## IrSnO4 in Cmmm, +3% biaxial strain in the (100) plane, other dimensions held
MACE-MPA-0 (machine-learned potential) results
energy relative to the unstrained cell: 28.30 meV/atom
mean in-plane stress, positive in tension: 11.53 GPa

## 8H-carborundum, biaxially strained by +2% in the (0001) plane, cell otherwise fixed
MEAM (force field) results
energy relative to the unstrained cell: 14.67 meV/atom
mean in-plane stress, positive in tension: 10.91 GPa

## InGa5As5Sb in P3m1, +2.4% biaxial strain in the (0001) plane, other dimensions held
LDA results
energy relative to the unstrained cell: 12.51 meV/atom
mean in-plane stress, positive in tension: 3.448 GPa

## orthorhombic iron monoboride in Pnma, +2.4% [010] uniaxial strain, lateral dimensions fixed
MACE-MPA-0 (machine-learned potential) results
energy relative to the unstrained cell: 5.599 meV/atom
uniaxial stress, positive in tension: 9.320 GPa

## hexagonal bismuth tellurium chloride in P6_3mc, (0001) in-plane biaxial strain of +2%
r2SCAN+rVV10 results
energy relative to the unstrained cell: 4.355 meV/atom
mean in-plane stress, positive in tension: 1.067 GPa

## trigonal AlGaInP3 in P3m1, (10-10) in-plane biaxial strain of +2%
PBE results
energy relative to the unstrained cell: 7.818 meV/atom
mean in-plane stress, positive in tension: 2.744 GPa

## tetragonal tungstia in P4/nmm, (110) in-plane biaxial strain of -3%
PBE results
energy relative to the unstrained cell: 40.99 meV/atom
mean in-plane stress, positive in tension: -16.43 GPa

## monoclinic CNZr2 in C2/m, biaxially strained by +3.6% in the (001) plane, cell otherwise fixed
PET-MAD-S 1.6 (machine-learned potential) results
energy relative to the unstrained cell: 50.77 meV/atom
mean in-plane stress, positive in tension: 16.30 GPa